{"compound": "bare C54-TiSi2(001) versus amorphous SiO2 with 4.1 OH per nm²", "system": "initial uptake of HfCl4 after the inhibitor butylphosphonic acid (100 Pa; a layer with a one-molecule gap in each cell wherever it stays), precursor at 10 Pa", "method": "transition-state theory on rev-vdW-DF2//r2SCAN+rVV10 (no better than guessing on published processes)", "remark": "this method missed its lab check on sticking probabilities; first steps on ideal surfaces, not a film's selectivity; one patch of a glass that a learned potential made; the limits are for a further step that takes 1 s or no time; the slab has a lower form; this approach missed its lab check on selectivity; uptake on SiO2 may be too high; uptake on TiSi2(001) is rough", "lower limit of log10 of the uptake rate on TiSi2(001) over that on SiO2 (250 °C)": -5.0, "upper limit of log10 of the uptake rate on TiSi2(001) over that on SiO2 (250 °C)": 0.0}
{"compound": "monoclinic ZnGaInO₄", "space_group": "P2/m, no. 10", "system": "chromium dopant on a gallium site, cation-ordered phase, lowest-total-energy configuration at each defect charge", "method": "r2SCAN", "remark": "not checked against measurements", "transition level above valence band (+1/0) [eV]": 1.45, "pressure coefficient of the transition level's height above the valence band (+1/0) [meV/GPa]": -2, "pressure coefficient of the transition level's depth below the conduction band (+1/0) [meV/GPa]": 22}
{"compound": "Mo(N(CH3)2)(NH) adsorbed on Mo/N-terminated β-Mo2N(001)", "method": "rev-vdW-DF2", "shortest bond from adsorbate Mo to surface Mo [Å]": 2.64, "shortest bond from adsorbate N to surface Mo [Å]": 2.07, "longest Mo-N bond length within the adsorbate [Å]": 2.13, "C-N bond length within the adsorbate [Å]": 1.48}
{"compound": "aqueous complexation reaction [Ga(H₂O)₆]³⁺ + C₃H₅O₃⁻ = [Ga(C₃H₅O₃)(H₂O)₄]²⁺ + 2 H₂O", "system": "ligand, in any protonation state: L-lactate", "method": "r2SCAN-D4/SMD//B3LYP-D4 with 12 explicit outer waters", "remark": "the same calculation in ωB97M-V/SMD missed its lab check; the method's mean absolute error on like measurements is 1.9 log units", "log10 of the binding constant at 25 °C": 7.2}
{"compound": "interstitial F in amorphous In-Ga oxide (In:Ga = 1:1)", "system": "at a site where it rests at charge -1 as a fluoride ion, with F bonded to In at 2.17 Å, Ga at 2.24 Å, In at 2.62 Å, Fermi level at the conduction band minimum, against ½F2", "method": "HSE06", "remark": "a learned potential made the glass; not checked against measurements; one site in one model; includes a lasting rearrangement of the glass", "formation energy (charge -1) [eV]": -2.88}
{"compound": "an isolated pair of neutral Ga and Pd atoms", "system": "lowest electronic state found, positive if the Pd end is positive", "method": "scalar-relativistic r2SCAN", "dipole moment (1.3 Å apart) [D]": -1.20, "dipole moment (1.4 Å apart) [D]": -1.04, "dipole moment (1.5 Å apart) [D]": -0.86, "dipole moment (1.6 Å apart) [D]": -0.68, "dipole moment (1.8 Å apart) [D]": -0.34, "dipole moment (2 Å apart) [D]": -0.22}
{"compound": "aqueous equilibrium [PO3(OH)]²⁻ ⇌ [PO4]³⁻ + H⁺", "method": "PBE0-D3(BJ)/SMD//B3LYP-D4 with 12 explicit outer waters", "remark": "the same calculation in ωB97M-V/SMD missed its lab check; the method's mean absolute error on like measurements is 2.2 log units", "pKa at 25 °C": 10.1}
{"compound": "a 6-atom W cluster on Al(111)", "system": "lowest form found, unreacted with the surface", "method": "PBEsol", "remark": "the same calculation in r2SCAN+rVV10 missed its lab check; rests on an intact structure that is metastable against reacting with the surface", "binding energy per atom against isolated adatoms (positive if bound) [eV]": 2.23, "energy to detach one atom as an isolated adatom [eV]": 2.96, "energy per atom relative to the bulk metal [eV]": 2.25, "binding energy per atom against free atoms (positive if bound) [eV]": 6.89, "energy to split into adsorbed clusters of 3 and 3 atoms [eV]": 2.64}
{"compound": "gas-phase electron-impact dissociative ionization LaH₂(NH₂) + e⁻ → NH₂⁺ + LaH₂ + 2e⁻", "method": "CCSD(T)//ωB97X-D3(BJ)", "remark": "not checked against measurements", "thermochemical threshold energy at 0 K [eV]": 15.31}
{"compound": "gas-phase reaction Ba(NEt2)2 → Ba(NEt2) + NEt2", "method": "PBE0-D3(BJ)", "remark": "not checked against measurements", "bond dissociation enthalpy at 298 K [kJ/mol]": 253.5, "reaction entropy at 298 K and 1 bar [J/(mol K)]": 184}
{"compound": "gaseous InH2(NHMe)", "system": "name: dihydrido(methylamido)indium", "method": "binary-encounter-Bethe (BEB) theory on Hartree-Fock orbitals with an ωB97M-V threshold", "remark": "not checked against measurements", "peak total electron-impact ionization cross section [Å²]": 10.3, "electron energy at the peak of the ionization cross section [eV]": 74}
{"compound": "Ru(0001) (clean surface)", "system": "reaction [C2H3O2]* + HfCpCl3 → Cl* + [C2H3O2]Hf(C5H5)Cl2* (HfCpCl3 = trichloro(cyclopentadienyl)hafnium) at a full inhibitor layer of acetic acid (bound by AcOH → C2H3O2* + ½ H2; 7.6 per nm²), A = 1.57 nm² per cell", "method": "rev-vdW-DF2//r2SCAN+rVV10", "remark": "not checked against measurements; a product has no bond to the surface, and might desorb", "reaction energy (from the separated reactants to the adsorbed products) [eV]": -0.86}
{"compound": "hexagonal TaSi₂", "space_group": "P6₂22, no. 180", "system": "fluorine interstitial migration, direction of maximum diffusivity, only weakly anisotropic", "method": "PBEsol + harmonic transition-state theory on rescaled r2SCAN geometries and vibrations", "remark": "not checked against measurements; most of the impurity would be trapped at vacancies, so a measured diffusivity would be lower", "log10 of the diffusivity in m²/s (100 °C)": -13.2, "log10 of the diffusivity in m²/s (400 °C)": -10.4, "log10 of the diffusivity in m²/s (800 °C)": -9.0, "activation energy of diffusion (Arrhenius slope at 400 °C) [eV]": 0.48, "log10 of the diffusion prefactor D0 in m²/s (400 °C)": -6.8}
{"compound": "elementary step *SiCl₃N(C(CH₃)(NCH(CH₃)₂))(CH(CH₃)₂) → *iPr-amd + *SiCl₃ on NiSi(111) (Ni/Si-terminated)", "system": "iPr-amd: N,N'-diisopropylacetamidinate", "method": "optB88-vdW//rev-vdW-DF2", "remark": "the same calculation in rev-vdW-DF2 missed its lab check; a lower, chelated state may have been missed; only an estimate, as no saddle converged", "activation barrier from the adsorbed reactant [eV]": 1.17}
{"compound": "gaseous Zn(iPr)Cl", "method": "PBE0-D3(BJ)", "dipole moment [D]": 2.81, "HOMO energy [eV]": -7.59, "computed HOMO-LUMO gap [eV]": 6.90, "zero-point energy [kJ/mol]": 247.4, "standard entropy at 298 K [J/(mol K)]": 359, "harmonic wavenumber of the strongest infrared band [cm-1]": 3017}
{"compound": "freestanding HfO₂ membrane with (101) faces and 8 cation layers, derived from the polar oIII polymorph (Pca2_1)", "system": "polar axis along c, 1 HCl adsorbed on each surface per 36 Å² cell", "method": "r2SCAN+rVV10", "remark": "not checked against measurements; it may have no barrier to the lower form; only metastable", "spacing between cation layers 1 and 2 (counted from the polarization's positive face) [Å]": 1.504, "spacing between cation layers 2 and 3 (counted from the polarization's positive face) [Å]": 1.926, "spacing between cation layers 3 and 4 (counted from the polarization's positive face) [Å]": 1.799, "spacing between cation layers 4 and 5 (counted from the polarization's positive face) [Å]": 1.861, "spacing between cation layers 5 and 6 (counted from the polarization's positive face) [Å]": 1.831, "spacing between cation layers 6 and 7 (counted from the polarization's positive face) [Å]": 1.899}